Relaxed structures from a DFT study of these cases:
- an O vacancy with added H near the interface of amorphous Al2O3 on amorphous SiO2
- an O vacancy near the interface of amorphous Al2O3 on amorphous SiO2

They can include metastable forms and reference structures, such as a clean host or a free molecule. Learned potentials proposed many of the starting structures, and made any amorphous part.

A periodic cell (Al52HO147Si35, charge +2, net moment 1 μB), relaxed in r2SCAN:
235
Lattice="11 0 0 0 11 0 0 0 24.3453" pbc="T T T"
Al 5.399 1.008 0.086
Al 2.518 2.882 0.078
O 2.906 6.351 0.162
Si 7.157 7.442 0.228
O 1.048 1.952 0.344
O 4.207 8.733 0.336
Si 8.933 5.187 0.411
O 4.093 2.138 0.466
Al 6.025 4.835 0.536
O 2.378 10.331 0.569
Al 0.858 0.222 0.738
Al 10.545 2.83 0.847
O 7.672 4.372 1.116
O 9.509 1.538 1.234
O 6.096 6.564 1.162
Al 9.899 7.791 1.164
O 8.135 8.336 1.225
Al 3.838 10.062 1.55
O 1.894 8.028 1.648
O 5.187 0.192 1.711
O 2.647 3.654 1.729
O 9.566 6.082 1.665
Al 2.423 6.36 1.882
O 5.45 4.098 2.02
Al 4.195 2.928 2.123
O 10.95 3.577 2.414
O 0.652 10.878 2.513
Al 8.529 1.295 2.59
O 10.565 8.5 2.578
Al 7.49 9.088 2.814
Al 1.302 9.198 2.842
O 7.557 10.837 2.83
Al 7.121 4.101 2.934
O 1.234 5.582 2.934
Al 5.469 6.779 2.891
Al 10.363 5.185 2.981
O 5.902 8.441 3.031
O 7.085 2.272 3.096
Al 1.565 3.724 3.14
O 3.106 9.883 3.146
Al 5.946 0.851 3.233
O 3.716 6.471 3.151
O 4.383 1.972 3.598
O 8.763 4.396 3.602
Al 0.306 0.867 3.909
O 6.343 5.565 3.91
O 9.627 1.452 4.013
O 1.52 2.107 4.066
O 8.476 8.343 4.074
Al 10.265 7.934 4.281
O 2.825 4.088 4.367
O 10.256 6.186 4.479
O 1.021 8.525 4.482
Al 3.043 5.772 4.717
Al 3.898 10.282 4.652
O 5.576 10.846 4.677
Al 3.14 2.363 4.968
Al 9.07 5.038 5.242
O 0.253 10.86 5.426
Al 9.376 2.401 5.474
O 3.02 0.541 5.563
O 3.588 8.787 5.586
O 10.513 3.767 5.716
Al 6.206 5.87 5.729
Al 7.849 8.13 5.721
O 4.379 5.728 5.828
O 8.016 6.298 5.921
Al 1.911 8.33 5.941
O 8.147 3.568 5.969
O 1.961 6.574 6.111
O 7.988 9.959 6.098
O 6.125 7.658 6.168
O 9.933 8.361 6.175
Al 6.512 10.971 6.222
Al 9.701 10.4 6.393
Al 1.622 0.154 6.529
O 9.562 1.198 6.723
O 3.401 3.027 6.679
O 6.53 1.555 6.788
Al 4.73 8.456 6.873
O 6.047 4.559 7.042
Al 7.015 3.112 7.192
O 5.601 9.923 7.233
Al 4.3 4.548 7.261
O 1.682 9.53 7.315
Al 10.697 3.984 7.437
Al 10.063 7.33 7.609
O 1.258 1.423 7.688
O 9.748 5.524 7.661
O 1.357 4.283 7.773
Al 1.887 5.958 7.829
H 8.78 5.44 7.907
O 10.058 10.367 8.181
Al 10.557 1.15 8.326
Al 2.438 2.836 8.251
O 3.548 5.862 8.343
O 0.617 7.111 8.413
O 3.951 8.733 8.485
O 9.968 2.853 8.57
O 8.758 8 8.601
O 7.288 3.288 9
O 4.182 3.586 8.962
Al 2.41 9.4 8.994
Al 5.625 9.64 8.978
Al 8.822 9.665 9.241
Al 7.472 6.936 9.28
O 7.266 10.444 9.274
O 4.993 0.153 9.685
O 6.128 8.024 9.687
Al 5.732 3.679 9.83
O 1.84 2.733 9.94
Al 8.818 3.044 9.911
O 2.429 10.862 9.971
O 10.891 0.902 10.191
Al 3.657 5.368 10.171
O 1.731 5.478 10.163
Al 0.72 6.924 10.255
O 1.889 8.273 10.334
Al 6.595 0.695 10.429
O 5.542 5.313 10.399
O 8.398 1.409 10.635
Al 1.615 1.238 10.854
O 9.846 4.036 10.93
O 9.323 9.913 10.87
O 7.735 6.699 11.018
O 10.262 7.255 11.046
O 5.905 2.408 11.079
Al 4.014 10.836 11.115
Si 9.659 0.421 11.186
O 3.96 6.898 11.154
Al 1.45 3.959 11.277
Al 5.81 6.998 11.256
O 3.279 4.153 11.662
Si 2.908 8.028 11.662
O 3.692 9.353 11.931
O 5.87 10.931 11.886
Si 8.998 7.088 12.026
O 3.096 1.016 12.057
O 7.67 3.882 12.098
O 0.898 2.332 12.223
Si 9.227 4.305 12.426
Si 6.436 2.98 12.577
O 0.852 4.969 12.589
O 9.99 0.72 12.715
O 1.916 7.394 12.744
O 6.019 7.744 12.814
O 9.214 5.796 12.972
O 8.564 8.269 13.025
O 5.331 3.935 13.257
Si 3.705 4.062 13.257
Si 10.743 2.022 13.37
Si 6.125 0.247 13.466
O 6.889 1.702 13.452
O 9.748 3.266 13.512
Si 1.597 5.998 13.565
Si 3.257 1.132 13.706
Si 7.115 8.412 13.792
O 3.155 2.721 13.993
O 3.054 5.347 13.994
O 4.684 0.518 14.13
O 6.922 10.023 14.085
O 2.15 0.238 14.438
O 0.635 6.412 14.756
O 0.127 1.679 14.875
O 7.135 7.737 15.249
Si 1.084 0.607 15.618
O 0.294 10.325 16.131
Si 10.967 6.515 16.215
O 9.787 5.425 16.426
O 10.327 7.984 16.447
O 1.851 1.307 16.82
Si 6.902 7.849 16.85
O 5.415 7.306 17.184
O 1.155 6.266 17.262
Si 10.702 9.326 17.266
O 7.12 9.424 17.298
O 8.168 1.192 17.602
O 7.808 6.727 17.579
O 1.736 3.731 17.666
Si 8.845 5.508 17.757
O 3.224 8.33 17.891
O 8.193 4.011 17.953
O 9.475 9.998 18.043
Si 1.892 2.211 18.146
Si 7.987 10.596 18.08
Si 1.895 5.232 18.238
O 3.45 5.692 18.231
Si 4.244 7.118 18.252
O 0.732 8.968 18.437
Si 8.021 2.52 18.596
O 3.326 1.994 18.867
O 9.784 6.037 18.973
Si 2.23 8.989 18.975
O 0.77 1.693 19.223
O 6.536 2.281 19.236
O 2.644 10.505 19.25
O 7.316 10.767 19.559
O 1.163 5.228 19.693
O 4.755 7.268 19.804
Si 3.358 0.768 19.93
O 9.073 2.434 19.855
O 4.86 0.381 20.241
Si 6.357 0.945 20.156
Si 10.717 5.725 20.259
O 2.366 8.101 20.323
Si 0.828 1.364 20.831
Si 3.701 7.509 21.018
O 9.791 4.698 21.087
O 2.417 1.202 21.205
Si 9.617 3.13 21.227
O 0.024 0.067 21.348
O 0.029 6.852 21.338
O 0.098 2.576 21.605
O 6.654 1.348 21.668
O 3.39 6.186 21.88
O 4.324 8.608 22.033
O 9.893 8.945 22.157
O 8.6 2.855 22.455
Si 0.031 7.86 22.576
Si 10.111 10.481 22.566
O 8.704 0.24 22.743
Si 7.75 1.53 22.818
O 1.525 8.398 22.885
O 2.506 4.071 23.221
Si 3.448 5.366 23.26
Si 5.075 9.159 23.313
O 5.133 10.731 23.338
O 6.496 8.395 23.498
O 4.98 4.918 23.566
O 8.039 6.258 23.873
O 10.552 7.294 24.025
O 10.788 10.438 24.031
O 6.93 1.742 24.199
O 10.048 4.204 24.244
Al 2.408 8.439 24.334

A periodic cell (Al52HO147Si35, charge +2, net moment 1 μB), relaxed in r2SCAN:
235
Lattice="11 0 0 0 11 0 0 0 24.3453" pbc="T T T"
Al 5.386 1.012 0.095
Al 2.518 2.901 0.096
O 2.906 6.337 0.168
Si 7.156 7.419 0.222
O 4.213 8.714 0.328
O 1.058 1.962 0.358
Si 8.95 5.174 0.44
O 4.081 2.141 0.486
Al 6.049 4.809 0.558
O 2.383 10.303 0.555
Al 0.877 0.221 0.711
Al 10.549 2.835 0.855
O 9.49 1.552 1.199
O 7.699 4.365 1.167
O 6.096 6.549 1.16
Al 9.895 7.763 1.178
O 8.133 8.319 1.212
Al 3.845 10.049 1.538
O 1.878 7.997 1.642
O 5.18 0.191 1.711
O 2.646 3.696 1.738
O 9.584 6.06 1.698
Al 2.409 6.327 1.893
O 5.468 4.082 2.037
Al 4.189 2.944 2.142
O 10.94 3.587 2.424
O 0.655 10.875 2.478
Al 8.53 1.294 2.565
O 10.552 8.523 2.562
Al 7.479 9.102 2.776
Al 1.298 9.198 2.811
O 7.542 10.847 2.786
Al 5.457 6.782 2.877
Al 7.144 4.116 2.993
O 1.254 5.574 3.017
O 5.894 8.447 3.001
O 7.106 2.276 3.126
Al 10.327 5.164 3.066
O 3.712 6.469 3.141
O 3.105 9.877 3.127
Al 5.952 0.86 3.23
Al 1.556 3.711 3.165
O 4.404 1.97 3.601
O 8.761 4.406 3.737
Al 0.324 0.862 3.881
O 6.317 5.578 3.906
O 9.636 1.414 3.972
O 1.576 2.066 4.005
O 8.467 8.409 4.058
Al 10.254 7.975 4.273
O 2.839 4.066 4.381
O 1.022 8.54 4.447
O 10.243 6.241 4.483
Al 3.897 10.289 4.627
Al 2.997 5.77 4.689
O 5.583 10.836 4.669
Al 3.162 2.355 4.967
Al 9.401 2.422 5.403
Al 9.137 5.139 5.434
O 0.285 10.863 5.403
O 3.048 0.547 5.565
O 10.678 3.618 5.585
O 3.55 8.825 5.591
Al 6.167 5.91 5.711
Al 7.765 8.171 5.667
O 4.334 5.746 5.821
O 7.941 6.388 5.888
Al 1.875 8.346 5.918
O 8.28 3.604 6.089
O 1.919 6.595 6.098
O 6.044 7.715 6.111
O 7.969 9.96 6.129
O 9.975 8.418 6.156
Al 6.505 10.999 6.218
Al 9.712 10.384 6.346
Al 1.643 0.151 6.509
O 9.56 1.188 6.659
O 6.54 1.597 6.74
O 3.432 3.016 6.696
Al 4.696 8.512 6.869
O 6.031 4.571 7.003
Al 7.033 3.15 7.173
Al 4.284 4.574 7.245
O 9.932 5.531 7.166
Al 10.736 3.994 7.289
O 1.677 9.53 7.32
O 5.592 9.966 7.254
Al 10.028 7.229 7.492
O 1.285 1.41 7.677
O 1.381 4.263 7.772
Al 1.826 5.956 7.782
O 10.059 10.394 8.145
Al 10.561 1.172 8.232
Al 2.433 2.837 8.23
O 3.489 5.883 8.339
O 10.021 2.878 8.504
O 0.549 7.083 8.463
O 3.959 8.752 8.511
O 8.805 7.957 8.6
O 7.27 3.261 8.993
O 4.189 3.648 8.998
Al 2.406 9.406 8.981
Al 5.627 9.645 8.99
Al 8.816 9.655 9.132
Al 7.47 6.903 9.214
O 7.277 10.432 9.315
O 5.005 0.169 9.704
O 6.151 8.03 9.703
Al 8.844 3.032 9.792
Al 5.75 3.692 9.846
O 1.875 2.735 9.938
O 2.441 10.852 9.978
O 10.916 0.911 10.135
Al 3.656 5.345 10.138
O 1.704 5.465 10.208
Al 0.74 6.918 10.239
O 1.861 8.293 10.344
Al 6.598 0.71 10.445
O 5.55 5.317 10.438
O 8.429 1.387 10.593
Al 1.627 1.238 10.821
O 9.444 9.859 10.778
O 9.704 4.058 10.904
O 7.797 6.707 10.988
Si 9.701 0.416 11.114
O 5.953 2.435 11.117
O 3.94 6.898 11.123
H 10.176 8.559 11.081
Al 4.012 10.83 11.12
Al 5.789 6.999 11.221
O 10.306 7.54 11.198
Al 1.484 3.942 11.288
O 3.281 4.147 11.69
Si 2.902 8.023 11.658
O 3.691 9.344 11.942
O 5.869 10.938 11.904
O 3.091 1.015 12.056
Si 8.915 7.084 12.101
O 0.88 2.319 12.189
O 7.58 4.007 12.305
Si 9.171 4.287 12.427
Si 6.409 2.987 12.648
O 0.836 4.952 12.586
O 10.009 0.664 12.657
O 1.9 7.377 12.729
O 6.018 7.708 12.799
O 9.316 5.798 12.943
O 8.523 8.286 13.068
Si 10.733 1.983 13.333
Si 3.653 4.039 13.295
O 5.262 3.862 13.353
Si 6.099 0.257 13.486
O 6.899 1.689 13.481
O 9.732 3.222 13.465
Si 1.571 5.987 13.568
Si 3.217 1.125 13.706
Si 7.047 8.407 13.822
O 3.047 2.706 14.006
O 3.016 5.337 14.023
O 4.66 0.556 14.139
O 6.851 10.008 14.117
O 2.123 0.195 14.417
O 0.6 6.424 14.743
O 0.095 1.63 14.838
O 7.091 7.712 15.261
Si 1.064 0.579 15.602
O 0.277 10.308 16.143
Si 10.95 6.506 16.216
O 9.767 5.417 16.418
O 10.309 7.974 16.456
O 1.844 1.308 16.776
Si 6.877 7.83 16.87
O 1.147 6.245 17.247
O 5.393 7.28 17.19
Si 10.684 9.312 17.282
O 7.099 9.407 17.304
O 8.15 1.176 17.598
O 7.793 6.711 17.583
O 1.705 3.714 17.653
Si 8.833 5.494 17.759
O 8.182 3.996 17.944
O 3.186 8.278 17.878
Si 1.872 2.191 18.118
O 9.451 9.982 18.05
Si 7.965 10.584 18.088
Si 1.876 5.209 18.235
O 3.435 5.654 18.233
Si 4.22 7.084 18.256
O 0.712 8.951 18.452
Si 8.004 2.507 18.591
O 3.302 1.978 18.846
O 9.776 6.027 18.967
Si 2.218 8.964 18.969
O 0.744 1.652 19.175
O 6.517 2.274 19.223
O 2.663 10.479 19.19
O 7.291 10.761 19.562
O 1.144 5.215 19.687
O 9.055 2.42 19.848
O 4.74 7.252 19.8
Si 3.339 0.746 19.904
O 4.84 0.386 20.245
Si 6.337 0.947 20.159
Si 10.701 5.712 20.262
O 2.363 8.098 20.329
Si 0.792 1.338 20.788
Si 3.701 7.509 21.026
O 9.764 4.685 21.076
O 2.374 1.146 21.168
Si 9.612 3.114 21.219
O 10.941 0.066 21.285
O 0.018 6.834 21.343
O 0.107 2.577 21.557
O 6.644 1.366 21.662
O 3.414 6.189 21.895
O 4.33 8.624 22.018
O 9.89 8.928 22.157
O 8.624 2.815 22.461
Si 10.081 10.474 22.542
Si 0.024 7.843 22.584
O 8.653 0.193 22.745
Si 7.738 1.514 22.823
O 1.522 8.369 22.888
O 2.522 4.064 23.215
Si 3.468 5.356 23.272
Si 5.082 9.15 23.311
O 5.15 10.722 23.35
O 6.494 8.365 23.483
O 4.996 4.903 23.588
O 8.043 6.226 23.889
O 10.539 7.28 24.031
O 10.809 10.482 23.974
O 6.912 1.755 24.194
O 10.058 4.202 24.239
Al 2.413 8.399 24.336

A periodic cell (Al52HO147Si35, charge +1), relaxed in r2SCAN:
235
Lattice="11 0 0 0 11 0 0 0 24.3453" pbc="T T T"
Al 2.386 8.438 0.008
Al 5.359 1.026 0.106
Al 2.489 2.917 0.116
O 2.883 6.349 0.179
Si 7.136 7.434 0.229
O 4.188 8.731 0.328
O 1.029 1.973 0.366
Si 8.92 5.185 0.438
O 4.056 2.158 0.493
Al 6.013 4.818 0.567
O 2.37 10.323 0.584
Al 0.86 0.237 0.747
Al 10.516 2.842 0.866
O 9.454 1.562 1.214
O 7.667 4.378 1.161
O 6.072 6.556 1.151
Al 9.873 7.777 1.195
O 8.113 8.333 1.219
Al 3.841 10.046 1.572
O 5.158 0.212 1.719
O 9.555 6.07 1.689
O 1.863 8.02 1.658
O 2.619 3.702 1.755
Al 2.381 6.343 1.902
O 5.436 4.096 2.048
Al 4.161 2.951 2.158
O 10.909 3.594 2.425
O 0.622 10.894 2.507
Al 8.506 1.307 2.593
O 10.534 8.543 2.573
Al 7.443 9.117 2.791
Al 1.277 9.219 2.835
O 7.515 10.862 2.803
Al 5.431 6.807 2.872
O 5.84 8.482 2.929
Al 7.122 4.135 2.997
O 1.215 5.583 2.993
O 7.076 2.295 3.123
Al 10.305 5.179 3.057
O 3.688 6.478 3.143
O 3.073 9.898 3.147
Al 1.52 3.722 3.184
Al 5.924 0.873 3.253
O 4.379 1.982 3.616
O 8.737 4.426 3.736
Al 0.299 0.882 3.921
O 6.321 5.619 3.888
O 9.603 1.428 4.001
O 1.573 2.065 3.984
O 8.424 8.405 4.06
Al 10.226 8.017 4.29
O 2.79 4.087 4.405
O 10.211 6.281 4.441
O 0.997 8.592 4.478
Al 2.994 5.789 4.709
Al 3.841 10.319 4.66
O 5.534 10.814 4.655
Al 3.137 2.364 4.984
Al 9.387 2.459 5.425
Al 9.126 5.193 5.423
O 10.727 3.597 5.488
O 0.23 10.926 5.464
O 2.978 0.562 5.6
O 3.549 8.845 5.606
Al 6.168 5.944 5.698
Al 7.803 8.199 5.714
O 4.346 5.745 5.8
O 7.937 6.407 5.94
Al 1.875 8.386 5.942
O 8.306 3.669 6.119
O 1.952 6.632 6.095
O 6.045 7.749 6.055
O 7.973 10.009 6.095
O 9.941 8.441 6.157
Al 6.483 10.986 6.19
Al 9.675 10.476 6.427
O 6.499 1.633 6.514
Al 1.576 0.201 6.595
O 9.493 1.286 6.74
O 3.469 2.996 6.689
Al 4.714 8.525 6.872
O 6.047 4.59 6.965
O 10.085 5.582 7.022
Al 6.992 3.125 7.104
Al 10.896 4.044 7.156
Al 4.309 4.568 7.234
O 1.683 9.558 7.349
O 5.63 9.961 7.277
Al 10.121 7.252 7.493
O 1.208 1.507 7.712
O 1.505 4.308 7.722
Al 1.926 6.004 7.802
O 10.047 10.476 8.188
Al 10.441 1.344 8.344
Al 2.477 2.851 8.255
O 3.595 5.902 8.322
O 0.642 7.099 8.446
O 10.024 3.173 8.453
O 3.99 8.723 8.513
O 8.892 7.922 8.591
O 7.231 3.188 8.906
O 4.193 3.624 8.981
Al 2.441 9.397 9.008
Al 5.734 9.517 9.007
Al 8.716 4.22 9.183
Al 7.768 6.715 9.325
Al 8.946 9.587 9.254
O 7.345 10.276 9.38
O 6.274 7.801 9.536
O 5.078 0.042 9.729
Al 5.757 3.59 9.852
O 1.903 2.742 9.956
O 2.433 10.873 9.966
Al 3.752 5.368 10.123
O 10.796 1.078 10.19
O 1.817 5.465 10.196
Al 0.777 6.909 10.252
O 1.942 8.255 10.347
O 5.615 5.24 10.423
Al 6.678 0.57 10.532
Al 1.588 1.235 10.823
H 10.058 3.095 10.772
O 9.607 9.806 10.831
O 9.632 3.968 10.88
O 8.294 1.153 10.967
O 5.899 2.379 11.147
O 7.822 6.724 11.115
O 4.052 6.899 11.109
O 10.361 7.17 11.141
Al 4.039 10.818 11.135
Si 9.664 0.349 11.22
Al 5.917 6.953 11.191
Al 1.625 3.961 11.309
O 3.371 4.139 11.733
Si 2.976 7.989 11.655
O 3.695 9.34 11.955
O 5.809 10.897 11.967
O 3.082 0.979 12.078
Si 9.088 7.063 12.109
O 0.917 2.365 12.188
O 7.527 3.989 12.321
Si 9.088 4.239 12.498
O 0.897 4.923 12.592
O 10.228 0.563 12.722
Si 6.386 2.923 12.652
O 2.015 7.33 12.753
O 6.07 7.757 12.756
O 9.301 5.72 13.004
O 8.635 8.223 13.129
Si 10.807 1.951 13.341
Si 3.692 4.001 13.348
O 9.707 3.113 13.408
O 5.29 3.816 13.429
Si 6.101 0.213 13.529
O 6.867 1.66 13.538
Si 1.621 5.962 13.573
Si 3.235 1.074 13.724
Si 7.131 8.387 13.789
O 3.073 2.657 14.032
O 3.034 5.282 14.088
O 6.932 9.99 14.119
O 4.656 0.48 14.202
O 2.122 0.172 14.451
O 0.629 6.416 14.736
O 0.175 1.728 14.878
O 7.086 7.692 15.244
Si 1.077 0.607 15.621
Si 10.968 6.516 16.195
O 0.231 10.369 16.158
O 9.783 5.429 16.417
O 10.334 7.987 16.438
O 1.87 1.289 16.822
Si 6.878 7.825 16.842
O 5.399 7.277 17.202
O 1.148 6.256 17.252
Si 10.68 9.327 17.27
O 7.095 9.404 17.287
O 8.166 1.17 17.601
O 7.797 6.714 17.573
O 1.703 3.72 17.673
Si 8.842 5.503 17.749
O 8.201 3.998 17.942
O 3.201 8.299 17.89
Si 1.878 2.198 18.141
O 9.44 9.955 18.067
Si 7.961 10.573 18.076
Si 1.872 5.222 18.24
O 3.431 5.667 18.245
Si 4.224 7.094 18.264
O 0.721 8.975 18.435
Si 8.017 2.506 18.585
O 3.302 2.001 18.885
O 9.772 6.04 18.97
Si 2.22 8.979 18.971
O 0.748 1.665 19.202
O 6.525 2.274 19.212
O 2.66 10.492 19.22
O 7.278 10.754 19.548
O 1.14 5.235 19.695
O 4.732 7.257 19.814
Si 3.337 0.759 19.93
O 9.058 2.423 19.852
Si 6.339 0.947 20.148
O 4.84 0.394 20.253
Si 10.694 5.728 20.266
O 2.35 8.104 20.328
Si 0.793 1.353 20.813
Si 3.686 7.519 21.034
O 9.758 4.694 21.075
O 2.374 1.158 21.198
Si 9.606 3.123 21.223
O 10.941 0.083 21.315
O 0.001 6.846 21.357
O 6.653 1.362 21.649
O 0.1 2.592 21.576
O 3.39 6.202 21.906
O 4.316 8.638 22.019
O 9.881 8.947 22.17
O 8.608 2.829 22.457
Si 0.013 7.86 22.597
Si 10.077 10.49 22.568
O 8.651 0.212 22.771
Si 7.724 1.527 22.826
O 1.512 8.389 22.894
O 2.491 4.078 23.229
Si 3.438 5.369 23.285
Si 5.062 9.167 23.317
O 5.134 10.74 23.351
O 6.474 8.382 23.491
O 4.967 4.908 23.59
O 8.027 6.248 23.886
O 10.532 7.307 24.047
O 10.804 10.489 24
O 6.879 1.777 24.182
O 10.025 4.207 24.24

A periodic cell (Al52HO147Si35, charge +1), relaxed in r2SCAN:
235
Lattice="11 0 0 0 11 0 0 0 24.3453" pbc="T T T"
Al 2.394 8.418 0.016
Al 5.363 1.018 0.115
Al 2.493 2.911 0.124
O 2.888 6.344 0.193
Si 7.132 7.424 0.236
O 4.195 8.72 0.341
O 1.034 1.963 0.364
Si 8.916 5.174 0.435
O 4.061 2.152 0.498
Al 6.012 4.815 0.571
O 2.376 10.311 0.58
Al 0.868 0.226 0.739
Al 10.518 2.83 0.86
O 9.453 1.55 1.201
O 7.664 4.366 1.158
O 6.07 6.55 1.166
Al 9.87 7.771 1.198
O 8.108 8.325 1.225
Al 3.84 10.041 1.575
O 5.158 0.204 1.728
O 9.554 6.062 1.682
O 1.868 8.009 1.667
O 2.623 3.693 1.764
Al 2.385 6.334 1.919
O 5.437 4.091 2.052
Al 4.165 2.944 2.164
O 10.911 3.576 2.421
O 0.631 10.881 2.499
Al 8.508 1.294 2.581
O 10.534 8.538 2.575
Al 7.443 9.107 2.795
Al 1.281 9.207 2.84
O 7.514 10.852 2.802
Al 5.43 6.793 2.893
Al 7.123 4.123 2.998
Al 10.309 5.168 3.045
O 1.204 5.569 2.984
O 5.844 8.467 2.956
O 7.082 2.284 3.123
Al 1.518 3.713 3.191
O 3.684 6.467 3.172
O 3.079 9.889 3.152
Al 5.929 0.866 3.26
O 4.389 1.979 3.623
O 8.74 4.421 3.717
Al 0.308 0.871 3.909
O 6.317 5.597 3.905
O 9.61 1.407 3.985
O 1.584 2.05 3.979
O 8.428 8.409 4.069
Al 10.229 8.005 4.29
O 2.783 4.082 4.417
O 10.205 6.272 4.428
O 1.005 8.56 4.476
Al 3.854 10.301 4.664
O 5.545 10.818 4.677
Al 2.999 5.776 4.75
Al 3.142 2.356 4.986
Al 9.393 2.442 5.405
Al 9.126 5.179 5.407
O 0.245 10.898 5.445
O 10.736 3.576 5.462
O 2.991 0.547 5.596
O 3.542 8.828 5.609
Al 6.175 5.915 5.719
Al 7.784 8.185 5.708
O 4.352 5.728 5.835
O 7.943 6.398 5.941
Al 1.868 8.363 5.951
O 8.301 3.648 6.078
O 1.953 6.618 6.145
O 6.039 7.725 6.054
O 7.968 9.985 6.131
O 9.955 8.435 6.161
Al 6.48 10.981 6.224
Al 9.687 10.454 6.403
Al 1.588 0.179 6.577
O 6.527 1.614 6.61
O 9.512 1.258 6.709
O 3.476 2.978 6.688
Al 4.704 8.492 6.87
O 6.061 4.57 6.993
O 10.1 5.566 6.986
Al 7.047 3.126 7.149
Al 10.899 4.027 7.132
Al 4.316 4.545 7.264
O 5.618 9.928 7.282
O 1.673 9.544 7.351
Al 10.096 7.221 7.482
O 1.221 1.477 7.696
O 1.504 4.284 7.708
Al 1.899 5.98 7.869
Al 2.475 2.83 8.241
O 10.027 10.467 8.185
Al 10.458 1.347 8.316
O 10.041 3.134 8.411
O 3.578 5.864 8.363
O 0.585 7.088 8.481
O 3.971 8.691 8.513
O 8.874 7.907 8.592
O 7.294 3.191 8.944
O 4.216 3.589 8.98
Al 2.429 9.381 9.007
Al 5.697 9.48 9.012
Al 8.867 9.583 9.142
Al 8.837 4.157 9.331
Al 7.756 6.653 9.315
O 7.309 10.256 9.389
O 6.258 7.777 9.536
O 5.05 0.014 9.718
Al 5.794 3.596 9.833
O 1.886 2.734 9.931
O 2.43 10.852 9.972
O 10.843 0.991 10.157
Al 3.724 5.317 10.157
O 1.742 5.468 10.174
Al 0.714 6.906 10.288
O 5.598 5.225 10.446
O 1.901 8.251 10.354
Al 6.63 0.584 10.508
Al 1.617 1.24 10.817
O 9.576 9.807 10.806
O 8.291 1.101 10.882
O 9.775 4.165 10.855
O 5.909 2.349 11.105
O 7.822 6.737 11.114
O 4.02 6.877 11.111
Al 4.029 10.797 11.134
Si 9.691 0.447 11.196
Al 5.896 6.937 11.185
H 10.085 9.034 11.187
Al 1.484 3.956 11.266
O 10.35 7.416 11.253
O 3.291 4.14 11.682
Si 2.955 7.976 11.651
O 3.685 9.321 11.95
O 5.802 10.891 11.956
O 3.095 0.98 12.064
O 0.93 2.339 12.186
O 7.584 3.952 12.205
Si 9.037 7.039 12.166
Si 9.168 4.253 12.357
Si 6.424 2.938 12.593
O 0.873 4.945 12.595
O 10.213 0.559 12.704
O 6.046 7.752 12.75
O 1.984 7.342 12.754
O 9.282 5.713 13.031
O 8.595 8.247 13.136
Si 10.793 1.976 13.322
O 5.295 3.841 13.316
Si 3.689 4.01 13.279
O 9.703 3.132 13.359
Si 6.092 0.233 13.515
O 6.871 1.672 13.5
Si 1.623 5.961 13.574
Si 3.235 1.096 13.709
Si 7.084 8.399 13.796
O 3.091 2.679 14.004
O 3.056 5.293 14.041
O 6.904 10.003 14.119
O 4.653 0.501 14.195
O 2.115 0.197 14.431
O 0.659 6.406 14.761
O 0.145 1.721 14.859
O 7.047 7.701 15.246
Si 1.065 0.616 15.603
O 0.236 10.364 16.139
Si 10.978 6.514 16.21
O 9.797 5.424 16.43
O 10.339 7.987 16.431
O 1.854 1.302 16.803
Si 6.869 7.826 16.849
O 5.399 7.267 17.225
O 1.147 6.269 17.281
Si 10.682 9.331 17.259
O 7.089 9.406 17.291
O 8.158 1.175 17.597
O 7.805 6.719 17.562
O 1.702 3.726 17.668
Si 8.845 5.505 17.753
O 8.197 4.002 17.947
O 3.199 8.292 17.897
O 9.44 9.964 18.048
Si 1.874 2.201 18.129
Si 7.958 10.577 18.073
Si 1.868 5.219 18.256
O 3.428 5.663 18.269
Si 4.22 7.089 18.282
O 0.72 8.985 18.429
Si 8.013 2.509 18.586
O 3.301 1.996 18.866
O 9.766 6.045 18.98
Si 2.215 8.979 18.972
O 0.747 1.668 19.192
O 6.524 2.277 19.218
O 2.66 10.491 19.216
O 7.281 10.756 19.547
O 1.128 5.213 19.706
O 9.057 2.42 19.85
O 4.725 7.26 19.831
Si 3.337 0.761 19.919
Si 6.34 0.948 20.15
O 4.84 0.397 20.246
Si 10.685 5.72 20.275
O 2.34 8.106 20.332
Si 0.794 1.36 20.804
Si 3.673 7.52 21.046
O 9.738 4.692 21.079
O 2.376 1.166 21.186
Si 9.602 3.119 21.223
O 10.941 0.091 21.306
O 0.005 6.831 21.368
O 0.103 2.6 21.565
O 6.651 1.355 21.653
O 3.38 6.201 21.916
O 4.304 8.637 22.033
O 9.897 8.945 22.151
O 8.612 2.812 22.46
Si 0.018 7.855 22.599
Si 10.082 10.487 22.558
O 8.65 0.195 22.764
Si 7.726 1.512 22.828
O 1.52 8.373 22.902
O 2.492 4.074 23.239
Si 3.438 5.366 23.293
Si 5.061 9.159 23.326
O 5.136 10.732 23.361
O 6.472 8.371 23.494
O 4.968 4.908 23.593
O 8.02 6.239 23.888
O 10.523 7.313 24.046
O 10.811 10.487 23.988
O 6.886 1.761 24.186
O 10.024 4.198 24.238
